Simulation summary

Q: What does PBE give for Ge substituting for Sn in Au5Sn in R32 (1 in 4) (remark: doubtful)?
A: The substitution energy is 0.46 eV.